{"formula": "gas-phase reaction SiMe3Cl + H2O → SiMe3(OH) + HCl", "xc": "ωB97M(2)//PBE0-D3(BJ)", "molar enthalpy of reaction, Δ_rH_m, at 298 K [kJ mol⁻¹]": 10.5}